First-principles data

[RPBE//rev-vdW-DF2] the reaction CH3CH2I* → C2H5* + I* on Ru(0001) precovered with 3.1 Me-amd per nm², 1.59 nm² cell, Me-amd: N,N'-dimethylacetamidinate (remark: any barrier to entering the layer is left out): transition-state level on the energy profile, with the gas-phase reactant as zero = 1.87 eV
[optB88-vdW//rev-vdW-DF2] the reaction CH3OH* → CH2OH* + H* on Rh(111) precovered with 3.0 PF3 per nm², 1.01 nm² cell (remark: the same calculation in rev-vdW-DF2 missed its lab check on clean surfaces' barriers; any barrier to entering the layer is left out): transition-state level on the energy profile, with the gas-phase reactant as zero = -0.08 eV